formula & symmetry & system & method & remark & formation energy [eV] \\
\hline
Ir₈Nb & I4/mmm, no. 139 & neutral Nb-on-Ir antisite (next to 11 Ir and 1 Nb), 27-atom simulation cell, Nb-rich chemical potentials & PET-OMat-S (machine-learned potential) & - & -1.44 \\
InCo₄S₈ & F4̄3m, no. 216 & neutral Co-on-S antisite (3-fold site), 26-atom simulation cell, with respect to the elemental phases & r2SCAN+rVV10 & doubtful: it includes the strain energy of another functional's geometry & 2.56 \\
IrFeV₆ & Pm3̄, no. 200 & neutral N interstitial defect, 32-atom simulation cell, with respect to the elemental phases & OFR2 & doubtful: it includes the strain energy of another functional's geometry & -0.42 \\
Sn₄Hf₅ & P6₃/mcm, no. 193 & neutral missing Hf atom (7-fold site), 36-atom simulation cell, Hf-rich chemical potentials & OFR2 & doubtful: it includes the strain energy of another functional's geometry & 1.90 \\
ZrBrCl & - & neutral Br-on-Cl antisite in a sheet, 36-atom simulation cell, with respect to the elemental phases & SG4 & doubtful: it includes the strain energy of another functional's geometry & 0.32 \\
AlCo₂Ge₂ & P3̄m1, no. 164 & neutral N interstitial defect, 30-atom simulation cell, with respect to the elemental phases & r²SCAN & doubtful: it includes the strain energy of another functional's geometry & 1.62 \\
AlNb₂Sb₃ & P4̄m2, no. 115 & neutral He interstitial defect, 24-atom simulation cell, with respect to the elemental phases & OFR2 & doubtful: it includes the strain energy of another functional's geometry & 2.61 \\
silicon(IV) oxide & P1, no. 1 & neutral missing O atom (site 2 of 8), 24-atom simulation cell, O-rich chemical potentials & r²SCAN & - & 6.00 \\
SnMg₂GeN₄ & Pc, no. 7 & neutral missing Sn atom, 32-atom simulation cell, with respect to the elemental phases & PBEsol & - & 8.22 \\
InSc₆YN₈ & C2/m, no. 12 & neutral In-on-Sc antisite (site 1 of 3), 32-atom simulation cell, with respect to the elemental phases & LDA & doubtful: it includes the strain energy of another functional's geometry & 4.48 \\
Rb2AgBr3 & Pnma & neutral Br vacancy (site 2 of 3), 48-atom cell, from the pure elements & LDA & doubtful: it includes the strain energy of another functional's geometry & 4.04 \\
Ga₆NP₅ & C222, no. 21 & neutral O interstitial defect, 24-atom simulation cell, with respect to the elemental phases & LDA & doubtful: it includes the strain energy of another functional's geometry & -1.96 \\